Cu2Au4GaSb in R-3m
functional: r²SCAN
d_NN(Cu–Au): 2.68 Å
d_NN(Au–Ga): 2.70 Å
d_NN(Au–Sb): 2.90 Å